Simulation summary

At the LDA level, PbGeSi₆C₆Sn₂ (Pm, #6) shows a DOS within ~0.4 eV of E_F of 0.167 states/eV per atom.
At the SCAN level, ordered Ta₀.₅Nb₀.₅N (Pmm2, #25) shows a DOS within ~0.4 eV of E_F of 0.072 states/eV per atom.
At the PBE level, ordered Hf₀.₅Ti₀.₅C (R-3m, #166) shows a DOS within ~0.4 eV of E_F of 0.155 states/eV per atom.
According to PBEsol, MoRu (P-6m2, #187) (with +1.6% equibiaxial strain applied parallel to (0001)) has a DOS within ~0.4 eV of E_F of 0.995 states/eV per atom.
According to PBEsol, a substitutional arsenic impurity at the silicon site in ordered PtGe₀.₅Si₀.₅ (P2₁/m, #11) (1/8 substitution) has a DOS within ~0.4 eV of E_F of 0.281 states/eV per atom.
At the PBE level, YScCo₄B₄ (P4/mmm, #123) shows a DOS within ~0.4 eV of E_F of 0.455 states/eV per atom.
At the AM05 level, a substitutional iron impurity at the cobalt site in CoNiSi₄ (P4/mmm, #123) (1/4 substitution) shows a DOS within ~0.4 eV of E_F of 0.242 states/eV per atom.
According to RPBE, BaSrSi4 (P-3m1) has a DOS within ~0.4 eV of E_F of 0.270 states/eV per atom.
At the LDA level, a substitutional arsenic impurity at the silicon site in ditantalum silicide (Ta₂Si) (I4/mcm, #140) (1/8 substitution) shows a DOS within ~0.4 eV of E_F of 0.614 states/eV per atom.
At the AM05 level, a neutral aluminum antisite on the ruthenium site (8-fold site) in Ru₃Rh₂NiAl₆ (C2/m, #12) (24-site supercell) shows a DOS within ~0.4 eV of E_F of 0.293 states/eV per atom.
At the PBE level, a neutral selenium interstitial in Li₂CSe₃ (P6₃/mcm, #193) (36-site supercell) shows a DOS within ~0.4 eV of E_F of 0.163 states/eV per atom.
At the PBEsol level, CoAgAl₂ (P4/mmm, #123) (with -3% equibiaxial strain parallel to (001) in the ordered crystal's frame) shows a DOS within ~0.4 eV of E_F of 0.405 states/eV per atom, an electron spin polarization in an energy window around E_F of 9.39 % and a largest on-site spin moment of 0.372 Bohr magnetons.
According to LAK, ullmannite (nickel antimony sulfide) has a DOS within ~0.4 eV of E_F of 0.447 states/eV per atom.
According to PBEsol, half-Heusler NbCoSb (F-43m, #216) has a DOS within ~0.4 eV of E_F of 1.318 states/eV per atom.
According to PBE+D3(BJ), HfZrTi₂Se₈ (P2/m, #10) has a DOS within ~0.4 eV of E_F of 0.251 states/eV per atom.
At the LDA level, the neutral nitrogen interstitial in aluminum (Al) (27-site supercell) (remark: doubtful: the k-mesh, or the interpolation on it, may be too coarse) shows a DOS within ~0.4 eV of E_F of 0.374 states/eV per atom.
According to WC, a substitutional copper impurity in palladium (Pd) (3.7% Cu-doped) (remark: doubtful) has a DOS within ~0.4 eV of E_F of 1.530 states/eV per atom.
At the r2SCAN+rVV10 level, a substitutional iron impurity at the cobalt site in delafossite PdCoO₂ (R-3m, #166) (1/7 substitution) shows a DOS within ~0.4 eV of E_F of 0.195 states/eV per atom, an electron spin polarization in an energy window around E_F of -7.31 %, a net spin magnetization integrated over the cell of 4.908 Bohr magnetons and a largest on-site spin moment of 3.809 Bohr magnetons.
According to vdW-DF-C09, a sheet of silicon ditelluride (SiTe₂) (remark: doubtful) has a DOS within ~0.4 eV of E_F of 0.468 states/eV per atom.
According to r2SCAN, MoW3Ge4Si4 (I4mm) has a DOS within ~0.4 eV of E_F of 0.142 states/eV per atom.
According to PBE+D3(BJ), PdNb₂O₃S₃ (Cm, #8) has a DOS within ~0.4 eV of E_F of 0.128 states/eV per atom.
At the LDA level, MoTe2 (P21/m) shows a DOS within ~0.4 eV of E_F of 0.374 states/eV per atom.
At the PBE level, MgVPBr (P4/mmm) (remark: doubtful) shows a DOS within ~0.4 eV of E_F of 0.641 states/eV per atom.
According to r2SCAN, Ge₂Si₂C (R3m, #160) has a DOS within ~0.4 eV of E_F of 0.124 states/eV per atom.